Calculated properties

AlBiS2 (R-3m), (11-20) surface, 10.5 Å film; HSE06; IP: 5.21 eV
(010)-oriented monoclinic BaO$_6$Sr$_5$ surface (C2/m), 5.5 Å thick; HSE06; IP: 3.44 eV
(11$\bar{2}$0)-oriented rhombohedral AgI$_5$Na$_4$ surface (R$\bar{3}$m), 6.7 Å thick; LDA; IP: 4.85 eV
monoclinic Sb$_3$ScSe$_4$Te$_2$ (Pm), 2D sheet, layer count 2; rVV10 (remark: doubtful); IP: 4.11 eV